Simulation summary

PBEsol on HSE06 geometries run on wurtzite AlN (P63mc), Sc on Al's site next to a vacancy of N, charge 0, spin 1/2, about Cs symmetry, nucleus: Al with 3 N at 1.88 to 1.90 Å, 2.93 Å from the atom with the most spin finished: ²⁷Al nuclear quadrupole coupling constant (NQCC) = 10.2 MHz, Voronoi spin population of the atom = 0.052 electrons
r2SCAN run on amorphous InGaZnO4 of low density (5.24 g/cm³), Ga atom (bonded to 4 O; 3.33 Å from the defect) at an O vacancy holding one H (charge -1; as H on metal; the missing O was bonded to 2 In and 1 Zn; nearest metals In at 1.5 Å, In at 1.8 Å, Zn at 2.1 Å, Ga at 3.3 Å and Zn at 3.5 Å) (remark: such values missed their lab check; a learned potential made the glass; it may ionize in a larger cell; metals trap two of the electrons, and in HSE06 such forms are almost never as stable as charge +1) finished: ⁷¹Ga quadrupolar coupling constant C_Q = 25.7 MHz, asymmetry parameter η of the electric field gradient tensor = 0.32
r2SCAN run on AlP:C (F-43m, N_C = 3.8×10²⁰ cm⁻³, 1.56% of P sites), periodically doped with neutral impurities, r2SCAN cell parameters from before doping (remark: not checked against measurements) finished: average relative change in lattice parameter for an unconstrained cell = -0.267 %, linear lattice strain per unit dopant concentration = -7.03 Å3, theoretical bandgap shift caused solely by the dopants' lattice strain = -0.014 eV
PBE0-D3(BJ)/SMD//B3LYP-D4 run on aqueous cleavage of the Si-H bond of Si-H on the dimer of a nine-atom cage cut from Si(100) and capped with H (a cluster model of silicon) by HF2⁻ with NH4⁺, 3 additional explicit water molecules, 1 M preassociated etchant, associative pathway (remark: this method missed its lab check) finished: ΔG‡(25 °C, largest rise from reactants or any earlier minimum) = 112.5 kJ/mol, base-10 logarithm of the per-bond Eyring rate in s⁻¹ at 25 °C and a pre-associated etchant concentration of 1 mol L⁻¹ = -6.9